{"compound": "Ir4FeCa2Ge3", "space_group": "No. 115", "method": "DFT-r2SCAN", "elastic constant (C11) [GPa]": 224, "elastic constant (C12) [GPa]": 96.5, "elastic constant (C13) [GPa]": 123, "elastic constant (C33) [GPa]": 218, "elastic constant (C44) [GPa]": 50.3, "elastic constant (C66) [GPa]": 69.3}
{"compound": "AlLa6Se5", "space_group": "No. 12", "method": "r2SCAN+rVV10", "elastic constant (C46) [GPa]": 24.4}